Computed values

tetragonal Mg₂Cd₃S₅ (#119) by r2SCAN+rVV10 -> {001} Wulff area fraction 2.7 %
rhombohedral PbInO₂ (#166), face: (0 0 1) by r²SCAN (remark: with most of the surface rearranged) -> {001} Wulff area fraction 18 %
tetragonal RhO₂ (#136) by r²SCAN -> {001} Wulff area fraction 0.0 %
tetragonal CeThSi (#139) by r2SCAN+rVV10 -> {001} Wulff area fraction 21.7 %